Formula	Method	net change in energy since the start [eV]
Si: the Si(001) surface with 1 Ge, 1 P and 3 H added, structure a86d7f	PBEsol	-0.16